First-principles data

Compound & System & Functional & Remark & Ground-state QTAIM charge of Ir [e] & Bader charge of Ir with the core hole (hole charge included) [e] \\
\hline
clean (111) surface of iridium & surface Ir atom (bonded to 9 Ir, and to Cl of the adsorbate; 0.1 Å above the adsorbate-free surface's top heavy atom) beside intact adsorbed SiMe3Cl, coverage 0.98 × 10¹⁴ cm⁻² & r²SCAN on r²SCAN+rVV10 geometries & at best metastable, as a reacted form is lower & 0.03 & -0.12 \\